D019 WIr3 in P63/mmc, Ni substituting for Ir, 1 in 18
functional: SOGGA
remark: doubtful: it includes the strain energy of another functional's geometry
ΔE_sub: 0.52 eV

La-Pd-In compound LaPdIn₂ in Cmcm, (001)-oriented surface, d_slab = 14.9 Å
functional: HSE06
computed VBM–CBM gap: 0.00 eV

Au-Ag-In compound Au₄Ag₃In₂ in C2/m, (100)-oriented surface, d_slab = 8.8 Å
functional: r2SCAN+SOC
remark: doubtful
DOS within ~0.2 eV of E_F: 0.300 states/eV per atom

hafnium titanium chromium nitride HfTi₃Cr₃N₇ in I4mm
functional: PBEsol+DMFT
remark: not the ground state
largest long-lived d-shell local moment in the paramagnetic state: 2.798 μB
maximum instantaneous local moment of a d shell: 3.060 μB

BaYNO in Pca21, (100) surface, 7.1 Å film
functional: r2SCAN
electron affinity χ: 1.27 eV

Sc2Pt4AlGe in Amm2, neutral Pt vacancy (next to 1 Al, 2 Ge, 4 Pt and 4 Sc), 24-atom cell, from the pure elements
functional: r2SCAN
defect formation energy: 2.19 eV

tantalum niobium carbide TaNb₂C₃ in C2/m
functional: MS1
DOS within ~0.4 eV of E_F: 0.327 states/eV per atom

TaNbCo in Fmmm, Ir substituting for Co, 1 in 12
functional: r2SCAN+rVV10
ΔE_sub: -0.86 eV

yttrium scandium indium nitride Y₃Sc₂InN₆ in P3̄m1, neutral scandium on the yttrium site (ScY) (site 1 of 2), pure-element reservoirs, 36-atom supercell
functional: SevenNet-0 (machine-learned potential)
defect formation energy: -0.38 eV

Li₂Al₂Se₃S in C2
functional: BEEF-vdW
electron band mass: 0.32 m_e

Au2Ag3Zn6 in C2/m, (100) surface, 12.5 Å film
functional: r2SCAN
DOS within ~0.2 eV of E_F: 0.276 states/eV per atom

GaAl2B2As5 in R3m
functional: PET-OMat-S+D3(BJ) (machine-learned potential)
remark: without LO-TO splitting
highest phonon wavenumber at q = 0 (without LO–TO splitting): 668 cm⁻¹

ScHfRhCo in F-43m, (110) surface, 8.9 Å film
functional: HISS
computed VBM–CBM gap: 0.00 eV

cadmium lead oxide CdPbO₃ in R3̄
functional: MACE-MPA-0 (machine-learned potential)
volume: 14.5 Å³ per atom

Ta-V-Cu compound TaV₃Cu₂ in Amm2
functional: BEEF-vdW
formation enthalpy: 0.07 eV per atom

AlGa5Si6P6 in Cm
functional: PET-OMat-S (machine-learned potential)
longitudinal sound velocity v_l (polycrystalline): 6.807 km s⁻¹
shear sound speed (polycrystalline): 4.017 km s⁻¹
Debye characteristic temperature from elastic data: 482.3 K